[LDA] MnSc2GeTe5 (space group P3m1, #156), neutral Te-site vacancy (V(Te)) (site 3 of 5), pure-element reservoirs, 36-atom supercell (remark: doubtful: it includes the strain energy of another functional's geometry): ΔEf = 3.8 eV
[PBE] GeGaSbTe4, substitutional In impurity at the Ge site (In(Ge)) in a sheet, on 1 of 4 sublattice sites (remark: doubtful): work function φ = 4.8 eV
[LDA] In3P2As (space group Imm2): lowest optical phonon frequency at Γ (imaginary shown as negative) = 56.47 cm^-1
[PET-OMat-S (machine-learned potential)] ordered Sn0.0625Ge0.0625Si0.875 (space group Cm, #8): cell volume per atom = 21 Å3/atom
[r²SCAN] LaSiGeTaO8 (space group I-4m2), (100) surface, 3.5 Å film: calculated band gap = 2.4 eV
[PBE] TaAsBr, neutral Br-site vacancy (V(Br)) in a sheet, 36-atom simulation cell (remark: doubtful): work function φ = 3.8 eV
[r²SCAN] MoW2GeSi5 (space group Cm, #8), neutral Si-site vacancy (V(Si)) (next to 1 Mo, 5 Si and 4 W), pure-element reservoirs, 27-atom supercell: ΔEf = 2.9 eV
[rev-vdW-DF2] 2H-MoTe2 (space group P6_3/mmc, #194), 2D sheet, N = 3 layers: ⟨dNN⟩ = 2.738 angstrom, thickness excluding van der Waals radii = 17.75 angstrom, average interlayer spacing = 7.060 angstrom